Task: estimate the DFT-r2SCAN result for scandium trialuminide in Pm-3m, no. 221 (L1_2, 4 GPa constant pressure, tensile load along [100], other stress components relaxed, stress and strain referenced to the state under pressure).
Answer: enthalpy change ΔH at a tensile strain of 1% 1.1 meV atom⁻¹, enthalpy change ΔH at a tensile strain of 2.5% 6.6 meV atom⁻¹, enthalpy change ΔH at a tensile strain of 5% 25.3 meV atom⁻¹, enthalpy change ΔH at a tensile strain of 7.5% 54.0 meV atom⁻¹, enthalpy change ΔH at a tensile strain of 10% 90.9 meV atom⁻¹ and enthalpy change ΔH at a tensile strain of 12.5% 132.8 meV atom⁻¹

Task: estimate the DFT-r2SCAN result for aluminum arsenide in F-43m, no. 216 (uniaxial tension along [100] superimposed on a constant hydrostatic pressure of 8 GPa, other stress components relaxed, stress and strain relative to the hydrostatic state).
Answer: enthalpy change ΔH at a tensile strain of 1% 0.5 meV atom⁻¹, enthalpy change ΔH at a tensile strain of 2.5% 3.4 meV atom⁻¹, enthalpy change ΔH at a tensile strain of 5% 14.1 meV atom⁻¹, enthalpy change ΔH at a tensile strain of 7.5% 32.6 meV atom⁻¹, enthalpy change ΔH at a tensile strain of 10% 59.4 meV atom⁻¹ and enthalpy change ΔH at a tensile strain of 12.5% 95.0 meV atom⁻¹